Calculated properties

Task: estimate the r2SCAN result for hexagonal Nb2Fe3Co in P63/mmc.
Answer: volume 14 Å³/atom

Q: What does r2SCAN give for HfNbSn in I4/mmm?
A: The net moment is 0.0 μB/atom.

Q: What does HSE06 give for orthorhombic Gd3AlO6 in Cmc21?
A: The calculated least direct gap is 5.99 eV and the calculated band gap with spin-orbit coupling is 5.78 eV.

Task: estimate the r2SCAN result for LiAgO2 in P21/c.
Answer: net moment 0.0 μB/atom